Calculated properties

Calculations on an O atom (bonded to 3 In and 1 Zn; 2.97 Å from the defect) at interstitial H (charge +1; as a hydroxyl; nearest metals Zn at 2.5 Å, In at 2.5 Å, In at 2.7 Å, In at 2.7 Å and In at 2.8 Å) in amorphous In-Zn-O with In:Zn = 1:2 with DFT (r2SCAN) (remark: such values missed their lab check; a learned potential made the glass) yield a ¹⁷O quadrupole coupling constant (C_Q) of 2.58 MHz and an EFG asymmetry parameter η of 0.47.

With DFT (r2SCAN), we obtain for the Σ83 (119)[1-10] symmetric tilt grain boundary in diamond-cubic Ge (remark: from thin grains and few k-points, so it can be tenths of an eV off; a lower structure may exist; may depend on the cell's size) an E$_{HO}$ − E$_{VBM}$(bulk) of -0.24 eV and an energy of the lowest empty state relative to the bulk conduction-band edge of -0.14 eV.

Calculations on hydrogen interstitial (H_i) in amorphous In-Ga oxide with In:Ga = 1:1 (+1 charge, hydroxyl H on an O linked to Ga at 1.92 Å and In at 2.21, 2.52 Å, next O at 2.47 Å from H) with DFT (r2SCAN) (remark: a learned potential made the glass; this method's wavenumbers just missed their lab check) yield a harmonic ν(O-H) of 3699 cm⁻¹, an O–H bond distance of 0.969 Å and a H Bader charge of 0.60 e.

Calculations on the etch reaction MgCl2(s) + 2 CH3CN(g) → MgCl2(CH3CN)2(g) of bulk crystalline MgCl$_2$ [R-3m] with RPBE//r²SCAN+rVV10 (remark: only r2SCAN+rVV10 has a lab check's verdict) yield an overall energy of reaction per atom etched of 0.07 eV.

Calculations on an atomic H adsorbate on a bare amorphous Al$_2$O$_3$ slab (adsorbate density 0.90 nm^-2) with r²SCAN+rVV10 (remark: not checked against measurements; a self-trapped state could be lower; the gap nearly closes, so it's sensitive to the cell and method; one small patch, and a learned potential made the glass) yield an energy of adsorption, negative when adsorption is favorable of -0.95 eV and an energy of adsorption from half an isolated H$_2$ molecule of 1.39 eV.

Calculations on gaseous Zn(NEt2)2⁺ (doublet, cation of: bis(diethylamido)zinc) with ωB97X-D3(BJ) yield a stockholder (Hirshfeld) charge on Zn of 0.58 e, a least positive Hirshfeld charge on one diethylamido ligand of -0.06 e, a most positive Hirshfeld charge on one diethylamido ligand of 0.48 e, a Hirshfeld spin population on the Zn atom of 0.03, a lowest Hirshfeld spin population on one diethylamido ligand of 0.04 and a highest Hirshfeld spin population on one diethylamido ligand of 0.94.

With ωB97M-V//ωB97X-D3(BJ), we obtain for the electron-attachment-induced fragmentation of vapor-phase CrO$_2$Br$_2$ into CrO$_2$Br⁻ and neutral Br (remark: not checked against measurements; unsure, as CCSD(T) disagrees; the double hybrid and the other functionals disagree) a 0 K thermochemical threshold energy of -1.61 eV.

With rev-vdW-DF2 with HSE06 band edges, we obtain for Mg on the Hf site in ordered Hf$_{0.5}$Zr$_{0.5}$O$_2$ [P2$_1$] (ordered alloy, elemental reference states for all atomic chemical potentials) (remark: not checked against measurements) a defect formation energy at mid-gap of 3.75 eV and a most stable charge state with the Fermi level at midgap of -2 e.

Calculations on an adsorbed acac layer on Ni/Si-terminated NiSi(111) (1.16 nm² cell, acac: acetylacetonate) with optB88-vdW//rev-vdW-DF2 (remark: not checked against measurements; a wider cell binds a lone adsorbate more strongly) yield an average formation energy per adsorbate at a coverage of 0.9 nm⁻², relative to gas-phase CH$_4$, H$_2$O and H$_2$ of 3.13 eV.

With CCSD(T)//ωB97X-D3(BJ), we obtain for gaseous SiF2Cl (name: chlorodifluorosilyl radical) (remark: not checked against measurements) a first vertical ionization energy of 10.00 eV, an EA_v of 1.72 eV and a vertical detachment energy of the anion of 3.53 eV.

Calculations on the reaction OH* + H* → H2O(g) (recombinative desorption) at two neighbouring top atoms (Ga-OH and Ga-H) on H-terminated GaN(0001) apart from the reaction site (θ_H = 0.75 ML, cell area 1.05 nm²) with transition-state theory on r²SCAN+rVV10 (remark: this method missed its lab check on barriers; the products lie above the transition state) yield a log10 of the rate constant in s⁻¹ at 700 °C of 4.4, a log10 of the rate constant in s⁻¹ at 900 °C of 5.8 and a log10 of the rate constant in s⁻¹ at 1100 °C of 6.8.

With DFT (PBEsol), we obtain for W substituting for Ru at the Σ5 (310)[001] symmetric tilt grain boundary in CsCl-type RuAl (one solute atom per 0.84 nm²) (remark: not checked against measurements) a solute segregation energy to the energetically preferred site from a substitutional site in bulk RuAl (negative if bound) of -1.29 eV.

Calculations on AlCl₃ on H-precovered Ru(0001) at one monolayer, H in fcc hollows (0.99 intact molecules per nm²) with r²SCAN+rVV10 yield a net QTAIM charge of the adsorbate of -0.01 e and a work function change upon adsorption of 1.21 eV.

With DFT-LDA, we obtain for wurtzite GaN doped with 33.3% Y on the cation sites ((0001)-oriented film at -2% epitaxial strain, biaxial, one Ga$_{32}$Y$_{16}$N$_{48}$ special quasirandom structure, uniform switching through the hexagonal layered (h-BN-type) phase) (remark: the same calculation in r2SCAN+rVV10 missed its lab check; real films switch at far lower fields) an intrinsic E$_c$ from the steepest slope of the path (forward) of 33.4 MV/cm and a backward-switching intrinsic E$_c$, from the steepest gradient of the energy–polarization path of 37.4 MV/cm.

With TASK on r²SCAN+rVV10 geometries, we obtain for 2H-MoTe2 (P63/mmc) with Nb on 3.12% of the Mo sites (4.1×10²⁰ cm⁻³) (bulk layered crystal, periodic array of neutral dopants, at the undoped r2SCAN+rVV10 lattice, no spin-orbit coupling) (remark: the same calculation in HSE06 missed its lab check; the sampled k-points may miss some valleys) an optical gap widening in a charged cell of the undoped host with as many holes and a uniform negative background of 0.087 eV, an optical effective mass of the undoped host with the same number of holes in a jellium background of 1.11 m_e and an unscreened plasma energy of the undoped host at the same hole concentration with a jellium background of 0.711 eV.

With r²SCAN+rVV10, we obtain for the reaction Hf(HCOO)2* + 2 F* → Hf vacancy + HfF2(HCOO)2(g) at a top Hf atom (originally bonded to 6 F) on amorphous form of HfF$_4$ (periodic surface cell, 1.39 nm² in area) (remark: not checked against measurements; one site of one small amorphous model) an etch product desorption energy of 3.71 eV.

Calculations on one Ta atom on a free-standing trigonal-prismatic (1H) MoS$_2$ monolayer with two adjacent S top-bottom pairs missing with r²SCAN+rVV10 (remark: this method missed its lab check; a lower state that displaces an atom of the sheet isn't counted) yield a binding energy at the most stable site, relative to the free atom (positive = bound) of 7.59 eV, a ΔE at the most stable site vs. bulk Ta of 0.72 eV and a ΔE at the most stable site, relative to an adatom on the defect-free sheet of -4.47 eV.

Calculations on an O atom (bonded to 1 Ga and 2 Zn; to 2 Ga and 2 Zn without the defect; 2.43 Å from the defect) at interstitial H (charge -1; as a hydroxyl; nearest metals Zn at 2.4 Å, Zn at 2.4 Å, In at 2.6 Å, In at 2.7 Å and In at 2.9 Å) in amorphous In-Ga-Zn oxide (In:Ga:Zn = 3:1:2) with DFT (r2SCAN) (remark: not checked against measurements; a learned potential made the glass; the structure isn't a minimum in HSE06; it may ionize in a larger cell; metals trap two of the electrons, and in HSE06 such forms are almost never as stable as charge +1; includes a lasting rearrangement of the glass; without the cell's charged background, about 0.2 eV higher per unit of positive charge; with the core hole its sign may differ) yield an initial-state O 1s core-level shift (CLS) from the mean O binding energy in the defect-free film of -0.17 eV and a ΔE$_B$(O 1s, initial state) with respect to the same site in the defect-free cell of -0.78 eV.

With optB88-vdW//rev-vdW-DF2, we obtain for TiHI3 adsorbed on Al-terminated Al3Ti(110) (remark: the same calculation in rev-vdW-DF2 missed its lab check) a reaction energy of formation from solid titanium, gaseous HI and gaseous H$_2$ of -6.04 eV.

Calculations on an isolated neutral Rh–Cd atom pair (lowest-lying state found, central collision (b = 0), energy in the centre-of-mass frame) with scalar-relativistic PBE0 (remark: not checked against measurements) yield a classical turning point at 1 eV of 2.078 Å, a classical turning point at 3 eV of 1.942 Å, a classical turning point at 10 eV of 1.722 Å, a classical turning point at 30 eV of 1.479 Å, a classical turning point at 100 eV of 1.196 Å and a classical turning point at 300 eV of 0.940 Å.

Calculations on ion-pair production in the gas phase (e + CF₃OCHF₂ → CF₃⁺ + CHF₂O⁻ + e) (parent molecule: difluoromethyl trifluoromethyl ether) with r²SCAN-D4//ωB97X-D3(BJ) (remark: not checked against measurements) yield a 0 K thermochemical threshold energy of 9.61 eV.

With r²SCAN + T-matrix and Boltzmann transport, we obtain for In on the Hf site in monoclinic HfO$_2$ (charge state -1, free-carrier scattering neglected, directionally averaged) (remark: this method missed its lab check on dopants that give free carriers; the defect's scattering is probably a little low; the host's anharmonic force constants fit less well than usual) a lattice thermal conductivity at 300 K for a defect concentration of 1 × 10¹⁷ cm⁻³ of 13.0 W m⁻¹ K⁻¹, a lattice thermal conductivity (LTC) with 1 × 10^18 defects/cm^3 at T = 300 K of 13.0 W m⁻¹ K⁻¹, a lattice thermal conductivity at 300 K for a defect concentration of 1 × 10¹⁹ cm⁻³ of 13.0 W m⁻¹ K⁻¹, a κ$_{ph}$ (T = 300 K, N$_{def}$ = 1 × 10²⁰ cm⁻³) of 12.4 W m⁻¹ K⁻¹ and a lattice thermal conductivity at 300 K for a defect concentration of 1 × 10²¹ cm⁻³ of 9.31 W m⁻¹ K⁻¹.

With LAK ΔSCF on r²SCAN geometries, we obtain for a Ga atom (neighbours O at 1.79, 1.82, 1.88 and 1.90 Å; nearest metal In at 2.96 Å; 3.01 Å from the defect) at interstitial H (charge +1; as a hydroxyl; nearest metals In at 2.6 Å, Ga at 2.6 Å, In at 3.0 Å, Ga at 3.0 Å and Zn at 3.5 Å) in a-InGaZnO$_4$ (low density, 5.53 g/cc) (remark: not checked against measurements; a learned potential made the glass; includes a lasting rearrangement of the glass; without the cell's charged background, about 0.2 eV higher per unit of positive charge) a gallium 2p core-level binding energy minus its mean value in the film without defects of -0.10 eV.

With r²SCAN+rVV10, we obtain for the band of the in-plane vibration of H bonded to three Mo (mixed with the up-and-down vibration of H bonded to three Mo; 4 modes per cell) at the reacting site after the step H2 → H* + H* (H2 dissociates at a bond to H) on pristine Mo(110) (computational cell 1.1 nm² in area) (remark: such values missed their lab check in r2SCAN+rVV10; the product may have lower forms) an intensity-weighted mean harmonic frequency of 801 cm⁻¹ and a harmonic wavenumber after deuteration (H → D) of 567 cm⁻¹.

With ωB97M(2)//PBE0-D3(BJ), we obtain for the gas-phase reaction Y(OH)3 → Y(OH)2 + OH (remark: not checked against measurements) an enthalpy of bond dissociation at 298 K of 509.9 kJ mol⁻¹.

Calculations on dissociative electron attachment to gas-phase LiF producing Li⁻ and F with ωB97M-V//ωB97X-D3(BJ) (remark: not checked against measurements) yield a 0 K thermochemical threshold energy of 5.41 eV.

With DFT (r2SCAN), we obtain for an In atom (bonded to 5 O; 2.93 Å from the defect) at interstitial H (charge -1; as H on metal; nearest metals In at 1.9 Å, In at 2.0 Å, In at 2.7 Å, In at 2.9 Å and In at 3.4 Å) in amorphous In-Zn-O with In:Zn = 5:1 (remark: such values missed their lab check, which had only other elements; a learned potential made the glass; usually not the lowest form at this charge; includes a lasting rearrangement of the glass) an indium-115 quadrupolar coupling C_Q of 205 MHz and an EFG asymmetry parameter η of 0.60.

Calculations on the gas-phase DEA reaction SiFI + e⁻ → SiI + F⁻ with B2GP-PLYP-D3(BJ)//ωB97X-D3(BJ) (remark: not checked against measurements) yield a 0 K thermochemical threshold energy of 2.72 eV.

Calculations on Nb$_4$N$_5$ [I4/m] (r2SCAN-relaxed structure) with PBEsol + Boltzmann transport with a constant mean free path (remark: not checked against measurements) yield an orbital contribution to the transverse MR ratio (3-axis avg., B·λ = 100 T·nm) of 0.78 %, an orbital contribution to the transverse MR ratio (3-axis avg., B·λ = 1000 T·nm) of 28 %, a longitudinal orbital MR (three-axis average, field × mean free path = 100 T nm) of 0.17 % and a longitudinal orbital MR (three-axis average, field × mean free path = 1000 T nm) of 5.1 %.

Calculations on an O atom (bonded to 2 In and 1 Zn; 3.90 Å from the defect) at interstitial H (charge +1; as a hydroxyl; nearest metals Zn at 2.4 Å, Zn at 2.4 Å, In at 2.5 Å, Zn at 2.8 Å and In at 2.9 Å) in amorphous mixed oxide of indium, gallium and zinc in the atomic proportions 5:1:6 with DFT (r2SCAN) (remark: not checked against measurements; a learned potential made the glass; without the cell's charged background, about 0.2 eV higher per unit of positive charge; with the core hole its sign may differ) yield an initial-state O 1s core-level shift (CLS) from the mean O binding energy in the defect-free film of -0.05 eV and a ΔE$_B$(O 1s, initial state) with respect to the same site in the defect-free cell of 0.11 eV.

With RPBE//rev-vdW-DF2, we obtain for C–H bond scission in C5H6* to give C5H5* and H* on Rh(111) an activation energy from the adsorbed reactant of 0.36 eV and an E$_a$,app (from the gas-phase reactant) of -0.44 eV.

Calculations on the band of the Si-O stretch of OH bonded to Si (mixed with the bend of OH bonded to Si; one mode per cell) at the reacting site after the step O-HfCl3* + H2O → O-HfCl2(OH)* + HCl (earlier: HfCl4 binds at O-H and loses Cl as HCl) on (101)-oriented alpha-cristobalite SiO$_2$ with 4.9 Q3 Si-OH surface sites per nm² (computational cell 1.6 nm² in area) with rev-vdW-DF2 (remark: the product may have lower forms) yield a mean length of the bonds involved in the stretch of 1.628 Å.